Relaxed structures from a DFT study of these cases:
- a Ga dangling bond (backed by three N) with Zn in place of the Ga near the interface of Si3N4 on the polar faces of GaN
- a Ga dangling bond (backed by three N) near the interface of Si3N4 on the polar faces of GaN

They can include metastable forms and reference structures, such as a clean host or a free molecule. Learned potentials proposed many of the starting structures, and made any amorphous part.

A periodic cell (Ga74H20N146Si50Zn), relaxed in r2SCAN:
291
Lattice="11.4786 0 0 -0.4415 11.4701 0 -0.2932 -0.2245 23.9293" pbc="T T T"
H 7.258 10.309 0.022
N 10.161 1.232 0.445
N 0.033 6.63 0.541
N 9.183 4.404 0.684
N 1.687 0.435 0.84
N 6.994 1.968 0.795
N 3.839 2.715 0.836
N 0.762 3.567 0.835
N 6.131 4.981 0.757
N 2.168 8.86 0.831
N 10.541 9.639 0.784
N 4.303 11.094 0.78
N 3.058 5.779 0.861
N 8.306 7.358 0.924
N 5.266 8.082 0.891
N 7.421 10.408 1.012
Ga 8.739 2.5 1.252
Ga 10.136 7.843 1.346
Ga 9.236 10.976 1.321
Ga 6.53 0.276 1.446
Ga 0.405 1.681 1.361
Ga 5.693 3.173 1.406
Ga 10.951 4.876 1.418
Ga 4.753 6.264 1.409
Ga 1.785 7.032 1.362
Ga 0.843 10.187 1.389
Ga 3.373 0.904 1.456
Ga 2.584 4.088 1.463
Ga 7.845 5.563 1.455
Ga 3.919 9.341 1.492
Ga 7 8.618 1.556
N 0.36 1.746 3.339
N 8.8 2.508 3.27
N 10.971 4.837 3.338
N 1.696 7.096 3.348
N 10.11 7.853 3.308
N 9.225 10.944 3.3
N 6.536 0.202 3.4
N 3.476 0.953 3.406
N 5.657 3.265 3.366
N 2.572 4.007 3.406
N 7.878 5.554 3.375
N 4.818 6.322 3.379
N 3.913 9.37 3.411
N 0.819 10.13 3.363
N 7.006 8.618 3.46
Ga 1.684 0.457 3.994
Ga 10.097 1.243 3.997
Ga 7.016 2.001 3.96
Ga 3.904 2.739 4.028
Ga 0.806 3.513 4.001
Ga 9.213 4.272 3.981
Ga 6.105 5.035 4.017
Ga 3.028 5.813 3.979
Ga -0.048 6.608 4.013
Ga 8.355 7.34 4.013
Ga 2.125 8.868 4.022
Ga 10.535 9.652 3.978
Ga 7.46 10.433 4.006
Ga 5.233 8.088 4.055
Ga 4.347 11.163 4.057
N 7.014 1.994 5.931
N 9.219 4.281 5.931
N 3.027 5.814 5.943
N 10.535 9.656 5.938
N 1.691 0.467 5.969
N 10.102 1.232 5.963
N 3.908 2.749 5.978
N 0.814 3.516 5.959
N 6.12 5.039 5.958
N -0.061 6.591 5.959
N 8.349 7.351 5.953
N 5.232 8.104 5.988
N 2.134 8.884 5.971
N 7.461 10.422 5.958
N 4.348 11.168 6.001
Ga 6.566 0.216 6.6
Ga 3.451 0.973 6.626
Ga 0.386 1.739 6.643
Ga 8.769 2.5 6.59
Ga 5.679 3.251 6.592
Ga 2.584 4.033 6.597
Ga 10.983 4.799 6.588
Ga 7.889 5.561 6.562
Ga 4.79 6.308 6.597
Ga 1.717 7.093 6.593
Ga 10.108 7.886 6.6
Ga 7.01 8.632 6.574
Ga 3.9 9.378 6.613
Ga 0.815 10.159 6.627
Ga 9.222 10.919 6.613
N 8.765 2.506 8.543
N 5.674 3.246 8.543
N 10.994 4.808 8.536
N 7.887 5.575 8.498
N 4.798 6.3 8.541
N 1.724 7.098 8.533
N 10.114 7.918 8.548
N 7.004 8.635 8.516
N 6.558 0.203 8.561
N 3.454 0.976 8.584
N 0.399 1.739 8.63
N 2.591 4.033 8.553
N 3.899 9.366 8.552
N 0.826 10.159 8.602
N 9.223 10.918 8.573
Ga 9.211 4.311 9.13
Ga -0.049 6.617 9.139
Ga 8.341 7.363 9.121
Ga 5.243 8.092 9.14
Ga 10.08 1.232 9.216
Ga 6.998 1.988 9.194
Ga 3.905 2.762 9.219
Ga 0.846 3.554 9.241
Ga 6.136 5.028 9.154
Ga 3.025 5.814 9.198
Ga 2.143 8.865 9.228
Ga 7.453 10.403 9.189
Ga 4.33 11.148 9.177
Ga 1.729 0.442 9.309
Ga 10.553 9.689 9.29
N 8.351 7.386 11.036
N 9.202 4.351 11.053
N 6.15 4.997 11.103
N 3.026 5.824 11.14
N -0.057 6.665 11.056
N 5.256 8.058 11.075
N 4.298 11.098 11.112
N 10.025 1.238 11.166
N 6.99 1.971 11.16
N 3.902 2.769 11.176
N 0.853 3.627 11.229
N 2.16 8.833 11.183
N 7.44 10.391 11.153
N 1.775 0.402 11.326
N 10.565 9.754 11.32
Zn 0.389 1.755 11.563
Ga 10.962 4.897 11.649
Ga 6.497 0.156 11.711
Ga 8.774 2.575 11.703
Ga 7.877 5.632 11.714
Ga 4.81 6.265 11.702
Ga 10.096 7.913 11.734
Ga 7.005 8.593 11.705
Ga 5.675 3.234 11.778
Ga 1.684 7.055 11.813
Ga 3.943 9.289 11.753
Ga 3.527 0.975 11.859
Ga 2.611 4.078 11.916
Ga 9.133 11.001 11.873
Ga 0.941 10.099 12.018
N 6.102 -0.047 13.533
H 3.917 1.17 13.469
N 8.962 2.949 13.555
N 10.791 5.209 13.585
N 8.084 5.778 13.632
N 5.018 6.104 13.599
N 9.999 7.827 13.632
N 6.986 8.283 13.595
N 1.405 7.12 13.739
N 4.06 8.677 13.747
N 2.958 4.276 13.79
N 9.019 -0.012 13.942
N 5.582 3.144 13.851
H -0.014 4.536 13.982
N 1.569 9.803 13.966
H 6.551 3.377 14.097
Si 9.153 4.576 14.08
Si 8.403 7.421 14.149
H 4.265 9.615 14.127
Si 5.498 7.609 14.195
Si 4.564 4.647 14.345
Si -0.217 6.839 14.263
Si 5.535 1.297 14.52
H 0.475 2.596 14.486
Si 2.387 8.326 14.482
H 9.308 10.954 14.494
Si 6.947 11.166 14.617
Si 8.806 1.71 14.709
N 0.548 3.381 15.121
Si 2.176 3.899 15.249
Si 0.884 10.582 15.249
N 7.22 1.367 15.252
N 1.486 0.804 15.456
N 9.204 4.325 15.747
N 10.661 10.618 15.686
N 3.353 2.719 15.832
N 4.629 0.427 15.888
N 10.085 1.824 15.899
N 5.691 7.638 15.907
N 8.468 7.855 15.858
N 6.582 10.164 15.927
N -0.387 6.786 16.014
N 4.703 4.814 16.079
Si 10.609 3.447 16.161
N 2.798 8.033 16.173
Si -0.129 0.782 16.283
Si 2.997 1.157 16.258
H 9.055 5.114 16.363
N 1.946 5.241 16.383
Si 7.035 8.58 16.442
Si 9.804 7.578 16.898
Si 4.372 7.913 16.902
N 1.298 10.044 16.898
Si 5.26 10.853 16.911
H 6.4 2.03 17.041
Si 4.527 3.319 16.965
Si 0.499 5.743 17.147
Si 3.443 5.377 17.193
Si -0.359 10.184 17.307
N 4.247 9.562 17.534
N 11.077 4.192 17.602
Si 2.511 9.162 17.601
N 5.68 2.334 17.704
H 6.809 6.036 17.834
N 2.566 1.339 17.906
N 10.312 8.901 17.947
N -0.154 0.304 18.002
N 9.396 6.423 18.086
N 4.058 6.679 18.096
N 6.849 0.107 18.168
N 3.486 3.982 18.184
N 7.086 8.755 18.154
H 2.047 0.589 18.337
N 0.605 6.731 18.586
H 8.731 2.126 18.662
Si 7.924 5.979 18.791
Si 2.661 2.713 18.923
Si 7.366 10.348 18.879
Si 10.059 3.872 19.043
Si 5.906 1.261 19.142
N 9.639 2.192 19.116
N 8.352 4.412 19.329
N 2.101 8.839 19.333
Si 10.356 0.672 19.422
Si 10.565 6.498 19.37
N 8.975 10.658 19.505
Si 10.107 9.283 19.649
Si 6.5 8.112 19.719
Si 4.274 6.262 19.82
N 4.972 -0.081 19.948
Si 1.604 7.254 19.939
N 1.294 3.013 19.96
N 3.81 2.283 20.104
N 10.925 4.961 20.069
N 5.425 4.887 20.158
N 7.497 6.847 20.246
N 2.564 5.845 20.269
N 9.897 7.756 20.318
N 4.891 7.909 20.269
N 6.636 9.742 20.318
N 6.396 2.46 20.358
Si 7.113 4.023 20.431
N 2.138 0.308 20.503
Si 1.122 4.64 20.608
N -0.032 9.878 20.603
Si 1.714 10.052 20.584
Si 4.89 3.354 20.744
Si 3.772 0.727 20.791
Si 4.777 9.725 20.802
N 10.985 0.925 21.135
Si 1.127 1.587 21.052
H -0.391 10.692 21.118
Si 8.692 7.359 21.47
H 0.164 8.221 21.519
N 0.704 7.357 21.559
N 3.134 9.866 21.677
Si 7.257 10.083 21.917
N 8.362 0.274 22.15
N 7.362 4.289 22.169
N 0.771 4.82 22.318
N 8.202 8.734 22.32
N 4.513 3.627 22.404
N 9.546 6.016 22.361
N 5.526 10.137 22.404
H 7.562 0.813 22.503
N 4.074 0.931 22.468
Si 9.802 1.25 22.502
N 1.673 2.292 22.535
N 10.119 3.025 22.52
H 5.493 6.111 22.553
Si -0.163 6.23 22.648
Si 8.967 4.387 22.835
Si 5.784 4.714 22.936
Si 3.426 2.398 23.044
Si 0.379 3.344 23.042
Si 4.048 10.821 22.958
H 1.933 8.637 23.738
H 10.179 9.402 23.692
H 7.959 7.291 23.843
H 5.011 7.915 23.801

A periodic cell (Ga74H20N146Si50Zn, charge +2), relaxed in r2SCAN:
291
Lattice="11.4786 0 0 -0.4415 11.4701 0 -0.2932 -0.2245 23.9293" pbc="T T T"
H 7.248 10.309 0.022
N 10.159 1.232 0.445
N 0.03 6.633 0.54
N 9.18 4.405 0.684
N 6.99 1.969 0.796
N 3.838 2.718 0.836
N 0.757 3.57 0.838
N 6.126 4.983 0.755
N 2.167 8.864 0.825
N 10.537 9.642 0.779
N 4.299 11.097 0.782
N 1.683 0.448 0.893
N 3.05 5.78 0.906
N 8.3 7.359 0.923
N 5.263 8.085 0.886
N 7.417 10.409 1.011
Ga 8.734 2.503 1.261
Ga 9.23 10.975 1.326
Ga 0.378 1.699 1.378
Ga 5.693 3.178 1.415
Ga 10.943 4.88 1.425
Ga 4.77 6.273 1.414
Ga 1.764 7.049 1.375
Ga 10.126 7.847 1.35
Ga 0.834 10.173 1.391
Ga 6.532 0.276 1.455
Ga 3.394 0.911 1.472
Ga 2.572 4.068 1.475
Ga 7.844 5.565 1.459
Ga 3.918 9.343 1.497
Ga 6.998 8.62 1.561
N 0.357 1.749 3.343
N 8.797 2.509 3.269
N 10.967 4.839 3.34
N 1.694 7.098 3.348
N 10.107 7.856 3.307
N 9.222 10.946 3.299
N 6.533 0.204 3.402
N 3.472 0.955 3.411
N 5.655 3.266 3.368
N 2.57 4.012 3.409
N 7.874 5.556 3.375
N 4.811 6.323 3.375
N 3.91 9.372 3.411
N 0.817 10.136 3.357
N 7.002 8.619 3.461
Ga 1.681 0.46 4.006
Ga 10.089 1.243 4.003
Ga 7.014 2.002 3.969
Ga 3.905 2.743 4.036
Ga 0.8 3.518 4.01
Ga 9.208 4.274 3.986
Ga 6.104 5.036 4.021
Ga 3.025 5.817 3.992
Ga -0.055 6.61 4.018
Ga 8.352 7.342 4.017
Ga 2.126 8.873 4.026
Ga 10.53 9.654 3.98
Ga 7.457 10.433 4.011
Ga 5.231 8.093 4.058
Ga 4.348 11.163 4.063
N 7.012 1.997 5.934
N 9.217 4.283 5.933
N 3.025 5.816 5.948
N 10.535 9.658 5.936
N 1.69 0.468 5.973
N 10.1 1.235 5.964
N 3.905 2.751 5.981
N 0.813 3.517 5.962
N 6.116 5.042 5.959
N -0.062 6.593 5.96
N 8.347 7.353 5.954
N 5.229 8.104 5.988
N 2.132 8.886 5.97
N 7.459 10.424 5.959
N 4.346 11.17 6.003
Ga 6.566 0.218 6.602
Ga 3.45 0.974 6.631
Ga 0.383 1.741 6.647
Ga 8.768 2.502 6.593
Ga 5.679 3.253 6.596
Ga 2.582 4.035 6.603
Ga 10.98 4.801 6.591
Ga 7.888 5.563 6.563
Ga 4.789 6.31 6.601
Ga 1.714 7.095 6.596
Ga 10.105 7.888 6.6
Ga 7.009 8.633 6.575
Ga 3.898 9.379 6.614
Ga 0.812 10.161 6.631
Ga 9.221 10.921 6.613
N 8.765 2.507 8.545
N 5.672 3.248 8.547
N 10.994 4.809 8.54
N 7.886 5.576 8.5
N 4.797 6.301 8.546
N 1.723 7.099 8.537
N 10.114 7.918 8.548
N 7.003 8.636 8.516
N 6.557 0.204 8.562
N 3.454 0.978 8.589
N 0.399 1.741 8.633
N 2.591 4.034 8.559
N 3.899 9.367 8.553
N 0.826 10.16 8.605
N 9.224 10.92 8.572
Ga 9.21 4.311 9.129
Ga -0.051 6.618 9.137
Ga 8.341 7.365 9.119
Ga 5.244 8.094 9.138
Ga 10.079 1.234 9.215
Ga 6.999 1.989 9.191
Ga 3.905 2.764 9.217
Ga 0.843 3.554 9.242
Ga 6.136 5.03 9.152
Ga 3.025 5.816 9.197
Ga 2.143 8.866 9.225
Ga 7.454 10.403 9.183
Ga 4.332 11.149 9.172
Ga 1.727 0.444 9.307
Ga 10.551 9.69 9.285
N 8.352 7.387 11.037
N 9.203 4.351 11.055
N 6.152 4.999 11.106
N 3.029 5.823 11.149
N -0.057 6.665 11.058
N 5.257 8.058 11.078
N 7.444 10.39 11.15
N 4.3 11.099 11.112
N 10.026 1.24 11.167
N 6.992 1.97 11.162
N 3.904 2.771 11.186
N 0.855 3.628 11.237
N 2.159 8.832 11.185
N 1.778 0.404 11.332
N 10.565 9.753 11.32
Zn 0.388 1.755 11.564
Ga 10.96 4.898 11.645
Ga 6.503 0.153 11.698
Ga 8.776 2.575 11.701
Ga 7.881 5.634 11.705
Ga 4.816 6.267 11.695
Ga 10.095 7.915 11.727
Ga 7.007 8.596 11.701
Ga 3.942 9.289 11.743
Ga 3.532 0.972 11.847
Ga 5.683 3.236 11.769
Ga 1.681 7.056 11.805
Ga 2.613 4.076 11.902
Ga 9.135 11.002 11.864
Ga 0.937 10.1 12.006
N 6.108 -0.061 13.525
H 3.959 1.183 13.476
N 8.952 2.952 13.557
N 10.784 5.21 13.586
N 8.077 5.784 13.633
N 5.021 6.103 13.604
N 9.997 7.821 13.632
N 6.983 8.29 13.599
N 1.411 7.105 13.743
N 4.058 8.673 13.75
N 2.976 4.284 13.81
N 9.021 -0.012 13.941
N 5.59 3.146 13.86
H -0.025 4.533 13.978
N 1.559 9.786 13.968
H 6.564 3.367 14.096
Si 9.147 4.575 14.081
H 4.262 9.613 14.125
Si 8.399 7.428 14.153
Si 5.498 7.62 14.198
Si -0.221 6.832 14.266
Si 4.601 4.642 14.36
Si 5.531 1.287 14.492
H 0.481 2.607 14.493
Si 2.389 8.323 14.478
H 9.312 10.953 14.489
Si 6.952 11.157 14.611
Si 8.805 1.705 14.702
N 0.544 3.393 15.129
N 7.213 1.358 15.24
Si 0.874 10.574 15.248
Si 2.159 3.925 15.271
N 1.482 0.799 15.446
N 10.655 10.617 15.688
N 3.328 2.74 15.84
N 9.198 4.333 15.751
N 4.624 0.44 15.879
N 10.081 1.828 15.898
N 5.692 7.636 15.911
N 8.469 7.858 15.862
N 6.577 10.163 15.926
N -0.385 6.789 16.019
N 4.718 4.813 16.092
Si 2.987 1.157 16.243
Si 10.598 3.45 16.166
N 2.803 8.032 16.177
Si -0.137 0.782 16.279
H 9.047 5.124 16.363
N 1.952 5.259 16.398
Si 7.035 8.58 16.445
Si 9.804 7.58 16.902
Si 4.378 7.913 16.908
N 1.292 10.042 16.898
Si 5.264 10.864 16.904
H 6.402 2.026 17.044
Si 4.533 3.322 16.969
Si 3.453 5.383 17.204
Si 0.491 5.749 17.155
Si -0.364 10.186 17.308
N 4.236 9.572 17.519
N 11.077 4.196 17.607
Si 2.502 9.162 17.606
N 5.667 2.314 17.699
H 6.813 6.035 17.837
N 2.56 1.344 17.894
N -0.153 0.307 18.003
N 10.311 8.902 17.953
N 9.402 6.427 18.096
N 4.064 6.684 18.105
N 6.841 0.105 18.169
N 3.486 3.979 18.182
N 7.081 8.756 18.157
H 2.004 0.605 18.3
N 0.606 6.734 18.595
H 8.73 2.131 18.671
Si 7.928 5.978 18.794
Si 2.662 2.706 18.925
Si 7.364 10.35 18.882
Si 10.061 3.872 19.049
Si 5.894 1.252 19.149
N 9.64 2.195 19.119
N 8.36 4.415 19.337
N 2.104 8.838 19.335
Si 10.355 0.674 19.423
Si 10.569 6.502 19.381
N 8.972 10.662 19.504
Si 10.103 9.29 19.649
Si 6.504 8.117 19.722
Si 4.281 6.266 19.829
Si 1.609 7.255 19.942
N 4.971 -0.094 19.951
N 1.309 3.012 19.975
N 3.831 2.269 20.083
N 10.941 4.962 20.073
N 5.428 4.887 20.153
N 7.504 6.852 20.25
N 6.399 2.462 20.348
N 2.57 5.846 20.274
N 9.894 7.761 20.327
N 4.896 7.91 20.274
N 6.638 9.744 20.323
Si 7.12 4.022 20.435
N 2.137 0.307 20.496
Si 1.138 4.641 20.618
N -0.033 9.874 20.606
Si 1.714 10.051 20.585
Si 4.891 3.354 20.741
Si 3.771 0.721 20.791
Si 4.779 9.719 20.812
N 10.983 0.921 21.137
Si 1.122 1.579 21.056
H -0.395 10.685 21.127
Si 8.69 7.359 21.485
H 0.167 8.226 21.523
N 0.694 7.353 21.552
N 3.129 9.865 21.68
Si 7.257 10.087 21.923
N 8.357 0.279 22.151
N 7.359 4.287 22.17
N 0.779 4.818 22.326
N 8.201 8.737 22.326
N 4.506 3.626 22.398
N 9.548 6.011 22.359
N 5.524 10.136 22.408
H 7.559 0.815 22.512
N 4.071 0.93 22.466
Si 9.797 1.25 22.506
N 1.665 2.276 22.547
N 10.119 3.026 22.517
H 5.484 6.108 22.547
Si -0.165 6.227 22.655
Si 8.964 4.384 22.84
Si 5.782 4.714 22.936
Si 3.427 2.395 23.047
Si 0.371 3.34 23.046
Si 4.049 10.821 22.964
H 1.933 8.637 23.733
H 10.17 9.401 23.687
H 7.949 7.294 23.843
H 5.012 7.921 23.796

A periodic cell (Ga74H20N146Si50Zn), relaxed in HSE06:
291
Lattice="11.4786 0 0 -0.4415 11.4701 0 -0.2932 -0.2245 23.9293" pbc="T T T"
H 7.257 10.305 0.024
N 10.162 1.231 0.447
N 0.031 6.63 0.536
N 9.184 4.405 0.682
N 6.996 1.966 0.816
N 3.84 2.715 0.834
N 0.763 3.567 0.832
N 6.131 4.981 0.756
N 2.167 8.861 0.839
N 10.541 9.639 0.794
N 4.305 11.09 0.775
N 1.687 0.435 0.861
N 3.057 5.778 0.883
N 8.307 7.36 0.928
N 5.267 8.081 0.9
N 7.421 10.405 1.013
Ga 8.741 2.5 1.256
Ga 9.234 10.974 1.326
Ga 0.405 1.683 1.364
Ga 5.693 3.174 1.408
Ga 10.953 4.876 1.414
Ga 4.755 6.263 1.415
Ga 1.782 7.032 1.366
Ga 10.137 7.842 1.352
Ga 0.843 10.186 1.4
Ga 6.531 0.272 1.451
Ga 3.377 0.903 1.456
Ga 2.583 4.084 1.466
Ga 7.846 5.563 1.453
Ga 3.919 9.34 1.496
Ga 7.002 8.617 1.563
N 0.358 1.746 3.342
N 8.802 2.508 3.273
N 10.97 4.836 3.336
N 10.109 7.851 3.314
N 9.224 10.943 3.305
N 6.536 0.198 3.404
N 3.478 0.951 3.408
N 5.657 3.264 3.369
N 2.572 4.003 3.409
N 7.878 5.553 3.375
N 4.82 6.32 3.385
N 1.694 7.095 3.352
N 3.913 9.368 3.415
N 0.818 10.128 3.372
N 7.007 8.617 3.466
Ga 1.685 0.457 3.994
Ga 10.096 1.242 4
Ga 7.016 1.999 3.958
Ga 3.905 2.737 4.03
Ga 0.805 3.513 4.003
Ga 9.214 4.272 3.981
Ga 6.106 5.033 4.02
Ga 3.027 5.811 3.978
Ga -0.049 6.605 4.016
Ga 8.355 7.337 4.017
Ga 2.125 8.866 4.026
Ga 10.534 9.651 3.983
Ga 7.459 10.431 4.011
Ga 5.233 8.087 4.059
Ga 4.347 11.161 4.061
N 7.013 1.992 5.932
N 9.218 4.279 5.933
N 3.027 5.812 5.944
N 10.534 9.653 5.942
N 1.691 0.465 5.97
N 10.101 1.23 5.966
N 3.908 2.746 5.98
N 0.813 3.514 5.961
N 6.12 5.037 5.961
N -0.062 6.589 5.962
N 8.348 7.348 5.957
N 5.232 8.101 5.992
N 2.135 8.881 5.974
N 7.46 10.419 5.963
N 4.348 11.165 6.004
Ga 6.566 0.214 6.602
Ga 3.451 0.97 6.628
Ga 0.386 1.737 6.644
Ga 8.768 2.498 6.59
Ga 5.679 3.248 6.593
Ga 2.584 4.031 6.597
Ga 10.982 4.796 6.59
Ga 7.889 5.558 6.565
Ga 4.789 6.305 6.598
Ga 1.717 7.09 6.594
Ga 10.107 7.883 6.603
Ga 7.009 8.629 6.578
Ga 3.9 9.376 6.616
Ga 0.814 10.157 6.627
Ga 9.221 10.917 6.616
N 8.763 2.504 8.543
N 5.673 3.243 8.544
N 10.992 4.806 8.538
N 7.886 5.571 8.502
N 4.797 6.296 8.544
N 1.722 7.094 8.535
N 7.003 8.632 8.521
N 6.557 0.2 8.563
N 3.455 0.971 8.585
N 0.398 1.737 8.631
N 2.591 4.03 8.552
N 10.112 7.913 8.551
N 3.899 9.362 8.555
N 0.824 10.154 8.601
N 9.221 10.914 8.576
Ga 9.21 4.307 9.132
Ga -0.05 6.614 9.141
Ga 8.34 7.36 9.124
Ga 5.242 8.087 9.143
Ga 10.079 1.23 9.214
Ga 6.997 1.986 9.194
Ga 3.904 2.759 9.218
Ga 0.846 3.552 9.239
Ga 6.134 5.024 9.157
Ga 3.024 5.811 9.2
Ga 2.142 8.861 9.227
Ga 7.45 10.4 9.192
Ga 4.331 11.145 9.18
Ga 1.729 0.436 9.305
Ga 10.552 9.685 9.29
N 8.349 7.381 11.039
N 9.203 4.346 11.056
N 6.149 4.99 11.106
N 3.026 5.822 11.143
N -0.059 6.661 11.059
N 5.256 8.051 11.079
N 4.301 11.091 11.116
N 10.021 1.235 11.164
N 6.989 1.968 11.161
N 3.9 2.765 11.175
N 0.855 3.628 11.225
N 2.158 8.828 11.183
N 7.436 10.387 11.159
N 1.776 0.394 11.315
N 10.562 9.748 11.321
Zn 0.39 1.752 11.555
Ga 10.962 4.893 11.649
Ga 6.495 0.156 11.716
Ga 8.773 2.571 11.704
Ga 7.878 5.627 11.716
Ga 4.81 6.258 11.707
Ga 10.093 7.908 11.736
Ga 7.003 8.587 11.71
Ga 5.671 3.227 11.777
Ga 1.681 7.053 11.815
Ga 3.941 9.282 11.75
Ga 3.524 0.968 11.86
Ga 2.612 4.075 11.915
Ga 9.131 10.998 11.866
Ga 0.941 10.097 12.013
N 6.107 -0.023 13.543
H 3.878 1.158 13.465
N 8.963 2.946 13.557
N 10.796 5.203 13.588
N 8.087 5.77 13.633
N 5.022 6.092 13.603
N 9.994 7.816 13.634
N 6.983 8.271 13.6
N 1.399 7.124 13.741
N 4.057 8.668 13.747
N 2.955 4.278 13.794
N 5.577 3.133 13.863
N 9.019 -0.004 13.952
H -0.015 4.53 13.988
N 1.567 9.803 13.968
H 6.544 3.373 14.102
Si 9.16 4.571 14.078
H 4.266 9.601 14.13
Si 8.4 7.41 14.153
Si 5.495 7.599 14.196
Si -0.221 6.834 14.264
Si 4.558 4.639 14.353
Si 5.556 1.312 14.541
H 0.495 2.579 14.521
Si 2.383 8.328 14.484
H 9.307 10.965 14.503
Si 6.949 11.178 14.625
Si 8.815 1.714 14.717
N 0.556 3.381 15.132
N 7.23 1.372 15.269
Si 2.18 3.909 15.258
Si 0.89 10.583 15.255
N 1.492 0.805 15.465
N 9.21 4.32 15.744
N 10.669 10.625 15.688
N 3.355 2.727 15.835
N 4.636 0.443 15.892
N 10.099 1.827 15.899
N 5.689 7.638 15.908
N 8.465 7.851 15.86
N 6.582 10.168 15.929
N -0.393 6.782 16.014
N 4.694 4.815 16.086
Si 10.615 3.449 16.162
N 2.798 8.036 16.175
Si -0.119 0.784 16.288
Si 3.002 1.165 16.261
H 9.059 5.106 16.361
N 1.941 5.245 16.393
Si 7.032 8.582 16.438
Si 9.803 7.575 16.899
Si 4.373 7.918 16.902
N 1.298 10.045 16.899
Si 5.262 10.859 16.913
H 6.391 2.027 17.049
Si 4.52 3.322 16.973
Si 3.438 5.381 17.198
Si 0.489 5.744 17.151
Si -0.357 10.186 17.307
N 4.245 9.567 17.526
N 11.072 4.2 17.604
Si 2.513 9.161 17.597
N 5.67 2.332 17.707
H 6.81 6.045 17.841
N 2.565 1.348 17.906
N 10.31 8.901 17.943
N -0.151 0.303 18.004
N 9.4 6.421 18.089
N 4.056 6.685 18.098
N 6.837 0.111 18.171
N 3.487 3.989 18.194
N 7.082 8.76 18.152
H 2.047 0.599 18.336
N 0.603 6.736 18.585
H 8.727 2.136 18.698
Si 7.928 5.984 18.796
Si 2.667 2.715 18.93
Si 7.361 10.353 18.875
Si 10.061 3.881 19.043
Si 5.891 1.268 19.145
N 9.65 2.2 19.115
N 8.355 4.418 19.335
N 2.105 8.839 19.329
Si 10.36 0.676 19.423
Si 10.567 6.504 19.374
N 8.973 10.664 19.496
Si 10.104 9.289 19.64
Si 6.501 8.116 19.715
Si 4.274 6.267 19.818
N 4.974 -0.081 19.95
Si 1.602 7.256 19.932
N 1.304 3.02 19.967
N 3.822 2.274 20.1
N 10.931 4.967 20.07
N 5.424 4.892 20.169
N 7.496 6.85 20.246
N 2.563 5.851 20.267
N 9.893 7.764 20.317
N 4.893 7.915 20.264
N 6.637 9.745 20.314
N 6.396 2.471 20.354
Si 7.109 4.036 20.433
N 2.137 0.311 20.498
Si 1.126 4.649 20.609
N -0.029 9.882 20.587
Si 1.717 10.054 20.573
Si 4.893 3.352 20.747
Si 3.771 0.719 20.796
Si 4.781 9.731 20.797
N 10.989 0.927 21.138
Si 1.13 1.593 21.052
H -0.385 10.695 21.103
N 0.694 7.353 21.542
Si 8.689 7.362 21.467
H 0.149 8.212 21.493
N 3.138 9.88 21.666
Si 7.26 10.082 21.913
N 8.371 0.269 22.155
N 7.362 4.292 22.17
N 0.771 4.822 22.317
N 8.196 8.732 22.319
N 4.515 3.622 22.405
N 9.544 6.017 22.358
N 5.529 10.139 22.397
H 7.569 0.811 22.492
N 4.071 0.93 22.47
Si 9.807 1.249 22.508
N 1.674 2.294 22.536
N 10.121 3.024 22.524
H 5.485 6.107 22.554
Si -0.169 6.227 22.64
Si 8.968 4.387 22.836
Si 5.784 4.711 22.933
Si 3.426 2.398 23.043
Si 0.378 3.345 23.04
Si 4.053 10.822 22.954
H 1.929 8.641 23.749
H 10.181 9.401 23.705
H 7.964 7.297 23.848
H 5.014 7.913 23.812
